{"compound": "monoclinic Sr2ZnO2Br2", "space_group": "C2/m", "method": "r2SCAN", "mean distance from the Br site to its 5 nearest neighbours [Å]": 3.269}